PBEsol run on Hf0.5Zr0.5O2 in the polar orthorhombic Pca2_1 structure with Al replacing 6.25% and Si replacing 3.12% of the cations, charge-balanced by vacancies on 1.56% of the O sites, fully relaxed, single Zr15Hf14Al2SiO63 SQS (remark: not checked against measurements) finished: mean optical permittivity = 5.17
r2SCAN+rVV10 run on monoclinic P21/c polymorph of HfO2 doped with aluminum (6.25% of metal sites, each cation plane normal to the polar phase's b axis filled before the adjacent one is started) and compensated by oxygen vacancies (1.56% of oxygen sites), relaxed lattice, Hf30Al2O63 simulation cell (remark: not checked against measurements) finished: mean optical permittivity = 4.47